Computed values

Q: What does rev-vdW-DF2 give for Ge at the Se position in 1T-titanium diselenide (1 in 18)?
A: The density of states within about 0.4 eV of the Fermi level is 0.466 states/eV per atom.

Q: What does HSE06 give for a neutral O interstitial in Sr2Au2Al [Fdd2] (30-atom cell)?
A: The density of states within about 0.4 eV of the Fermi level is 0.425 states/eV per atom.

Task: estimate the PBEsol result for a (110) slab of PbCO₂Cl [C2/m] (4.1 Å film).
Answer: ionization energy 6.76 eV

Q: What does r2SCAN+D3(BJ) give for a neutral S vacancy defect (site 2 of 4) in Sc₅S₇ [C2/m] (36-atom cell)?
A: The density of states within about 0.4 eV of the Fermi level is 0.295 states/eV per atom.

Task: estimate the r²SCAN result for a (101) slab of LuAg₄ [I4/m] (10.5 Å film) (remark: doubtful).
Answer: density of states within about 0.2 eV of the Fermi level 0.451 states/eV per atom

Task: estimate the PBEsol result for a neutral S vacancy defect (site 2 of 6) in W₃MoS₆Te₂ [P3m1] (36-atom cell, from the pure elements) (remark: doubtful: it includes the strain energy of another functional's geometry).
Answer: defect formation energy 3.79 eV

Task: estimate the r²SCAN result for a (100) slab of MgCoGe [P4/nmm] (17.3 Å film).
Answer: surface energy 1.52 J/m2

Q: What does LDA give for the (100) surface of ZrAu2Al2 [P4/nmm] (6.1 Å film) (remark: doubtful: it includes the strain energy of another functional's geometry)?
A: The surface energy is 1.74 J/m2.

Task: estimate the r²SCAN result for RbKMn2Cl6 [Cmmm].
Answer: bulk modulus 36 GPa

Q: What does r²SCAN give for a neutral Mo vacancy defect (next to 10 Si) in W₂Mo₂GeSi₇ [P4mm] (48-atom cell, from the pure elements)?
A: The defect formation energy is 4.31 eV.

Task: estimate the LDA result for Ta3MoC4 [Pm-3m].
Answer: volume 10.6 Å³/atom

Task: estimate the HSE06 result for Ca₄Ag₃Bi [R-3m].
Answer: calculated band gap 0.00 eV